Computed values

[r²SCAN] Ir-Co compound IrCo (space group Pnma, no. 62): computed band gap = 0.00 eV
[HSE06] V-Co-Pt compound V5CoPt4 (space group P4/mmm, no. 123), (110) surface plane, 3.8 Å thick: computed band gap = 0.00 eV
[HISS+SOC] (10-10)-oriented yttrium fluoroselenide surface (space group P6_3/mmc, no. 194), 3.5 Å thick: computed band gap = 3.40 eV
[HSE06] Co-Pd-Ni compound CoPdNi2 (space group R3m, no. 160), (11-20) surface plane, 7.7 Å thick: computed band gap = 0.00 eV
[HSE06] cobalt zinc silicide Co2ZnSi (space group P4/mmm, no. 123), (110) surface plane, 7.6 Å thick: computed band gap = 0.00 eV
[PBEsol] Mg-Zn-Ga compound MgZn6Ga2 (space group Immm, no. 71), (010) surface plane, 14.9 Å thick: computed band gap = 0.00 eV
[HSEsol] Pd-Ni-In compound PdNiIn3 (space group P-3m1, no. 164), (10-10) surface plane, 7.7 Å thick: computed band gap = 0.00 eV
[r²SCAN] Ag3Te (space group P63/mmc), (0001) surface, 7.1 Å film: computed band gap = 0.00 eV
[r2SCAN+rVV10] α-titanium trichloride (remark: doubtful: the run may have ended in a false, metastable or unconverged electronic or spin state): computed band gap = 0.00 eV
[LDA+U] CsZnAs (space group C2/m), (010) surface, 10.4 Å film: computed band gap = 0.91 eV
[B1WC] Cd4OS3 (space group Pmn2_1, no. 31): computed band gap = 1.65 eV
[PBEsol] scandium molybdenum boride ScMoB2 (space group Amm2, no. 38), (010) surface plane, 8.1 Å thick: computed band gap = 0.00 eV